DFT results

- LaRu2P2 (lanthanum ruthenium phosphide) [I4/mmm]: DFT-LDA (remark: doubtful: it includes the strain energy of another functional's geometry) heat of formation -1.1 eV/atom
- B2MgO6Ti [R-3], neutral B monovacancy, 40-atom cell: GGA-PBEsol total spin moment m_s of the cell 3 Bohr magnetons, highest spin moment of any atom 0.490 Bohr magnetons